Simulation summary

Within transition-state theory on r²SCAN+rVV10, the etch step (*O)SiF3 + HF(g) + H2O(g) → *OH + H2O(g) + SiF4(g) (HF breaking the last Si-O back bond, with H2O as the proton's relay; once the site has reacted with 2 HF) on SiO2(101) (α-cristobalite) with a surface hydroxyl density of 4.9 nm⁻² in the form of single silanols (1.63 nm² cell) (remark: this method missed its lab check on barriers; the products lie above the transition state) is found to have a log10 of the rate constant of crossing the barrier in s⁻¹ (from an intermediate, 25 °C) of -0.8, a log10 of the rate constant of crossing the barrier in s⁻¹ (from an intermediate, 250 °C) of 5.0 and a log10 of the rate constant of crossing the barrier in s⁻¹ (from an intermediate, 600 °C) of 8.1.
The reaction PHC(CH3)3* → PC(CH3)3* + H* (decomposition of an adsorbed fragment; the group's H moves to a surface Ge atom that is bonded to its site, and its P atom bonds to a surface Ge atom that is bonded to its site) at neighbouring atoms of two dimers in one row (Ge-PHC(CH3)3 and Ge-H) on Ge(001)-(2×1), bare except at the reaction site (2.56 nm² cell) was studied in transition-state theory on HSE06-D3(BJ)//r²SCAN+rVV10 (remark: r2SCAN+rVV10 missed its lab check on barriers), where its log10 of the rate constant of crossing the barrier in s⁻¹ (300 °C) equals 5.2, its log10 of the rate constant of crossing the barrier in s⁻¹ (400 °C) equals 6.4 and its log10 of the rate constant of crossing the barrier in s⁻¹ (500 °C) equals 7.2.
The etch step (*N)3SiF + HF(g) + NH3(g) → (*N)2SiF2 + *NH + NH3(g) (HF breaking the Si-N back bond, with NH3 as the proton's relay) on β-Si3N4(10-10) with surface group densities of 4.5 nm⁻² for NH2 and 4.5 nm⁻² for NH (1.32 nm² cell) was studied in transition-state theory on HSE06-D3(BJ)//r²SCAN+rVV10 with a CCSD(T) cluster correction (remark: r2SCAN+rVV10 missed its lab check on barriers), where its log10 of the rate constant of crossing the barrier in s⁻¹ (from the adsorbed state, 25 °C) equals -10.3, its log10 of the rate constant of crossing the barrier in s⁻¹ (from the adsorbed state, 250 °C) equals -0.8 and its log10 of the rate constant of crossing the barrier in s⁻¹ (from the adsorbed state, 600 °C) equals 4.3.
Within transition-state theory on rev-vdW-DF2//r²SCAN+rVV10, the reaction GeH3* → GeH2* + H* (decomposition of an adsorbed fragment; the group's H moves to a surface Si atom that is two bonds from its site) at the two atoms of one dimer (Si-GeH3 and Si-H) on otherwise clean silicon (001) surface with 2×1 periodicity and a single germanium atom immediately below the reaction site (2.36 nm² cell) (remark: r2SCAN+rVV10 missed its lab check on barriers; a lower path may exist; may be too high, as neighbouring dimers tilt alike at a saddle) is found to have a log10 of the rate constant of crossing the barrier in s⁻¹ (400 °C) of 7.2, a log10 of the rate constant of crossing the barrier in s⁻¹ (600 °C) of 8.3, a log10 of the rate constant of crossing the barrier in s⁻¹ (800 °C) of 9.0 and a log10 of the rate constant of crossing the barrier in s⁻¹ (1000 °C) of 9.5.
Within transition-state theory on r²SCAN+rVV10, the reaction Si-H* + Cu(hfac)(vtms) → Si-Cu(vtms)* + Hhfac (ligand exchange on a hydrogen-ended surface; vtms = vinyltrimethylsilane) on Si(100)-(2×1), with one H on each dimer atom (1.18 nm² cell) (remark: not checked against measurements; crowded by its periodic images; the products lie above the transition state) is found to have a log10 of the rate constant of crossing the barrier in s⁻¹ (from the adsorbed state, 100 °C) of 0.8, a log10 of the rate constant of crossing the barrier in s⁻¹ (from the adsorbed state, 200 °C) of 3.4, a log10 of the rate constant of crossing the barrier in s⁻¹ (from the adsorbed state, 300 °C) of 5.2 and a log10 of the rate constant of crossing the barrier in s⁻¹ (from the adsorbed state, 400 °C) of 6.4.